transition-state theory on r2SCAN+rVV10 (no better than guessing on published processes) run on adsorbate-free W(110) against non-crystalline Si3N4 with 4.3 NH2 and 4.3 NH per square nanometre, initial uptake of trichloro(cyclopentadienyl)hafnium after the inhibitor acetic acid (100 Pa; a layer with a one-molecule gap in each cell wherever it stays), at 10 Pa precursor (remark: this method missed its lab check on sticking probabilities; first steps on ideal surfaces, not a film's selectivity; one patch of a glass that a learned potential made; the limits are for a further step that takes 1 s or no time; the slab has a lower form; this approach missed its lab check on selectivity; uptake on Si3N4 may be too low; uptake on W(110) is rough) finished: lower bound on log10 of the ratio of uptake rates, W(110) to Si3N4, at 150 °C = -34.4, lower bound on log10 of the ratio of uptake rates, W(110) to Si3N4, at 250 °C = -21.4, lower bound on log10 of the ratio of uptake rates, W(110) to Si3N4, at 350 °C = -19.8, upper bound for the uptake rate on W(110) relative to that on Si3N4, as log10, at 150 °C = -17.1, upper bound for the uptake rate on W(110) relative to that on Si3N4, as log10, at 250 °C = -13.6, upper bound for the uptake rate on W(110) relative to that on Si3N4, as log10, at 350 °C = -11.2